Computed values

- P2(a) → 2 P(a) step on an Al₃Ta(110) slab with Al termination: optB88-vdW//rev-vdW-DF2 (remark: not checked against measurements) reaction energy (each species adsorbed separately) 0.19 eV
- CH₃CH(CH₃)CH₃* dissociation to CH₃C(CH₃)CH₃* + H* over the Ru/Si-terminated CsCl-type RuSi(110) slab: optB88-vdW//rev-vdW-DF2 (remark: not checked against measurements) reaction energy (each species adsorbed separately) 0.61 eV
- bare Cu(111), reaction hexyne → C6H9* + H* (by C-H scission; hexyne = 3-hexyne), 0.88 nm² cell: rev-vdW-DF2//r2SCAN+rVV10 (remark: not checked against measurements) reaction energy (from the separated reactants to the adsorbed products, with the surface annealed) -0.74 eV
- reaction Ti(N(CH3)2)3(Cp)* → Ti(cyclo[CCHCHCHCH])(N(CH3)2)3* + H* on N/Ti-terminated TiN(100): rev-vdW-DF2 (remark: this method puts whole depositions too far uphill) reaction energy (each species adsorbed separately) -0.73 eV
- the reaction Ru(cymene)(tmm)* → Ru(cymene)* + tmm* on Ru(0001), cymene: p-cymene, tmm: trimethylenemethane: rev-vdW-DF2 (remark: this method puts whole depositions too far uphill) reaction energy (each species adsorbed separately) -2.98 eV
- surface reaction SiI₃N(C(CH₃)(NCH(CH₃)₂))(CH(CH₃)₂)(ads) → iPr-amd(ads) + SiI₃(ads) on CoSi₂(111) with Si termination, iPr-amd: N,N'-diisopropylacetamidinate: optB88-vdW//rev-vdW-DF2 (remark: not checked against measurements; a lower, chelated state may have been missed) reaction energy (each species adsorbed separately) -1.69 eV
- elementary step AlCl₂F* → AlCl₂* + F* at the Al/Ni-terminated (110) surface of NiAl: optB88-vdW//rev-vdW-DF2 (remark: this method puts whole depositions too far uphill) reaction energy (each species adsorbed separately) 0.65 eV
- formation of cyclo[C(CHCH₂)CHCH(O)CHCHCH]* and H* from cyclo[C(CHCH₃)CHCH(O)CHCHCH]* on the Mo(111) facet: rev-vdW-DF2 (remark: not checked against measurements) reaction energy (each species adsorbed separately) -0.33 eV
- loss of one O atom from adsorbed PFO to the Ir(111) surface, leaving PF* and O*: r2SCAN+rVV10//rev-vdW-DF2 (remark: not checked against measurements) reaction energy (each species adsorbed separately) 0.33 eV
- the reaction Rh(cod)* → Rh* + cod* on Rh(111), cod: 1,5-cyclooctadiene: RPBE//rev-vdW-DF2 (remark: this method puts whole depositions too far uphill) reaction energy (each species adsorbed separately) 1.67 eV
- the reaction Mo(CH3NCH2)* → Mo* + CH3NCH2* on Si-terminated Mo3Si(110): r2SCAN+rVV10//rev-vdW-DF2 (remark: this method puts whole depositions too far uphill) reaction energy (each species adsorbed separately) 0.52 eV
- non-crystalline Si₃N₄ with 4.3 surface NH₂ and 4.3 surface NH per square nanometer, reaction Mo(CO)6 → Mo(CO)5* + CO at a full inhibitor layer of benzotriazole (bound by benzotriazole + NH2* → C6H4N3* + NH3; 3.4 per nm²), 1.16 nm² surface unit cell: r2SCAN+rVV10 (remark: not checked against measurements; its edge-sharing tetrahedra may be unusually reactive; one patch of a glass that a learned potential made; the slab has a lower form) reaction energy (from the separated reactants to the adsorbed products) 1.19 eV, reaction energy (from the separated reactants to the separated products) 1.30 eV
- hydroxylated m-ZrO₂(1̄11) surface (4.5 bridging OH/nm²), reaction [C6H5N]H* + MoO2Cl2 → [C6H5N]MoO2Cl* + HCl at a full inhibitor layer of aniline (bound by aniline + OH* → C6H6N* + H2O; 2.3 per nm²), less one molecule per cell,, 1.33 nm² surface unit cell: HSE06-D3(BJ)//r2SCAN+rVV10 (remark: not checked against measurements) reaction energy (from the separated reactants to the separated products) -1.99 eV
- F-covered Ge(111) with one adatom bound to each topmost Ge, etch step (*Ge)2GeF2 + HF(g) → (*Ge)GeF3 + *GeH (HF breaking the Ge-Ge back bond; once the site has reacted with 1 F2), 1.25 nm² supercell: RPBE//r2SCAN+rVV10 (remark: not checked against measurements; an adsorbed atom starts beneath the surface; other bonds change too) reaction energy (from the separated reactants to the product) 0.40 eV
- bare (110) face of tungsten, reaction Hf(NMe2)4 → C8H23HfN4* + H* (by C-H scission; Hf(NMe2)4 = tetrakis(dimethylamido)hafnium) at a full inhibitor layer of chlorotrimethylsilane (bound by SiMe3Cl → SiC3H9* + Cl*; 2.0 per nm²), 1.48 nm² surface unit cell: optB88-vdW//r2SCAN+rVV10 (remark: not checked against measurements; a product has no bond to the surface, and might desorb; the inhibitors move aside, over an unknown barrier) reaction energy (from the separated reactants to the adsorbed products) -0.43 eV
- amorphous Al₂O₃ with 7.2 OH/nm², reaction O-H* + MoO2Cl2 → O-MoO2Cl* + HCl at a full inhibitor layer of hexanethiol (bound by HexSH + OH* → C6H13S* + H2O; 4.5 per nm²), less one molecule per cell,, 1.11 nm² surface unit cell: rev-vdW-DF2//r2SCAN+rVV10 (remark: not checked against measurements; one patch of a glass that a learned potential made; the separated products may be too high; the slab has a lower form) reaction energy (from the separated reactants to the separated products) 0.43 eV
- Al(C₂H₅)₃* + RuCl₄* -> Al(C₂H₅)₃Cl* + RuCl₃* on Al-terminated RuAl (100): r2SCAN+rVV10//rev-vdW-DF2 (remark: this method puts whole depositions too far uphill; a pose with a barely broken bond is lower; a bond is so stretched that an adsorbate may be little more than its pieces) reaction energy (each species adsorbed separately) 0.42 eV
- CH₂N(ads) → HCN(ads) + H(ads) on Ni-terminated δ-Ni₂Si(100) (axes b < a < c): r2SCAN+rVV10//rev-vdW-DF2 (remark: not checked against measurements) reaction energy (each species adsorbed separately) 0.18 eV
- H-covered Si(111) with one adatom bound to each topmost Si, etch step (*Si)GeH2(OH) → *SiH + GeH(OH)(g) (GeH(OH) leaving), 1.15 nm² supercell: rev-vdW-DF2//r2SCAN+rVV10 (remark: r2SCAN+rVV10 missed its lab check on desorption) reaction energy (to the separated products) 1.24 eV, desorption energy of the gaseous product 0.32 eV
- reaction Co(CH2CHCH2)* → Co* + CH2CHCH2* on Co/Si-terminated CoSi(100) precovered with 15.4 Si per nm², 1.17 nm² surface supercell: optB88-vdW//rev-vdW-DF2 (remark: this method puts whole depositions too far uphill; the surface itself rearranges; the layer rearranges into a higher form than its reference, and a lower one may exist) reaction energy (each species adsorbed separately) -1.25 eV
- methylated amorphous SiO2 (a model of SiOCH), with 2.8 Si-CH3 and 1.4 OH per nm², reaction FC6H4NH2 → C6H5FN* + H* (by N-H scission, opening one of the surface's Si-O bonds), 1.45 nm² cell: optB88-vdW//r2SCAN+rVV10 (remark: not checked against measurements; one patch of a glass that a learned potential made; the slab may have a lower form) reaction energy (from the separated reactants to the adsorbed products) -0.54 eV
- Mo native oxide, modeled as a-MoO₃ with 4.1 OH/nm², reaction O-H* + MoO2Cl2 → O-MoO2Cl* + HCl at a full inhibitor layer of butylphosphonic acid (bound by BuPO3H2 + OH* → PC4H10O3* + H2O; 3.4 per nm²), less one molecule per cell,, 1.46 nm² surface unit cell: HSE06-D3(BJ)//r2SCAN+rVV10 (remark: not checked against measurements; one patch of a glass that a learned potential made; the reference layer relaxed to a lower form) reaction energy (from the separated reactants to the separated products) 0.02 eV
- hydrogenated amorphous silicon carbide (SiC:H) with 42% H (modelled as Si40C44H60), reaction Si-C + NH3 → Si-NH2 + H-C of one molecule with one Si-C bond, at one 1.91 Å bond picked as typical, with the attacked Si bonded to 4 C, and the leaving C to 1 H and 3 Si at angles of 107°, 111° and 115° to the bond: PBE0-D3(BJ) on r2SCAN+rVV10 geometries (remark: the same calculation in r2SCAN+rVV10 missed its lab check on reaction energies; the glass is a bond-switching model; other bonds change too) reaction energy (from the free gas and the empty glass, negative if favourable) 2.46 eV
- Mo(NH₂)I₃* → MoI₃* + NH₂* on the Mo/N-terminated β-Mo₂N(001) surface: optB88-vdW//rev-vdW-DF2 (remark: this method puts whole depositions too far uphill; the program warned about an electronic state; close to its periodic image, so may depend on the cell's size) reaction energy (each species adsorbed separately) 0.86 eV
- amorphous Hf₂Si₂O₅N₂ network, reaction Hf-O + HF → Hf-F + H-O of one molecule with one Hf-O bond, lowest identified by screening such bonds: r2SCAN on r2SCAN+rVV10 geometries (remark: the same calculation in r2SCAN+rVV10 missed its lab check on reaction energies; a learned potential made the glass; the search is unsure in glasses with a metal; the attacked bond doesn't fully break) reaction energy (from the free gas and the empty glass, negative if favourable) -2.48 eV
- amorphous HfO₂ network, reaction Hf-O + HBr → Hf-Br + H-O of one molecule with one Hf-O bond, attack at the Hf of one HfO6 unit, on a typical 2.21 Å bond whose leaving O is shared by 4 Hf at 92°, 97° and 121° to it: PBE0-D3(BJ) on r2SCAN+rVV10 geometries (remark: the same calculation in r2SCAN+rVV10 missed its lab check on reaction energies; a learned potential made the glass; other bonds change too; the search is unsure in glasses with a metal; the molecule falls apart with no barrier; includes a lasting rearrangement of the glass) reaction energy (from the free gas and the empty glass, negative if favourable) 1.20 eV
- breakdown of CH₃NH already adsorbed on Hf/N-terminated HfN(100) into CH₃* and NH*: RPBE//rev-vdW-DF2 (remark: not checked against measurements; the program warned about an electronic state) reaction energy (each species adsorbed separately) -0.38 eV
- the reaction MoF6* + H* → MoF5* + HF* on Si-terminated tetragonal MoSi2(112): rev-vdW-DF2 (remark: this method puts whole depositions too far uphill) reaction energy (each species adsorbed separately) 0.79 eV
- dissociation of adsorbed C₂H₂ into 2 adsorbed CH on the Al/Sc-terminated Al₃Sc(111) surface: rev-vdW-DF2 (remark: not checked against measurements) reaction energy (each species adsorbed separately) 0.45 eV
- Ta(NH₂)Cl₂(ads) → Ta(NH₂)Cl(ads) + Cl(ads) on ε-TaN(101̄1) (N termination): optB88-vdW//rev-vdW-DF2 (remark: this method puts whole depositions too far uphill) reaction energy (each species adsorbed separately) -0.54 eV
- elementary step CH₃C(CH₂)CH₂* → CH₃C(CH)CH₂* + H* at the Al/Ir-terminated (110) surface of IrAl: r2SCAN+rVV10//rev-vdW-DF2 (remark: not checked against measurements) reaction energy (each species adsorbed separately) 0.06 eV
- the reaction BHN(C(CH3)(NCH3))(CH3)* → Me-amd* + BH* on Ni(111), Me-amd: N,N'-dimethylacetamidinate: r2SCAN+rVV10//rev-vdW-DF2 (remark: not checked against measurements) reaction energy (each species adsorbed separately) 0.42 eV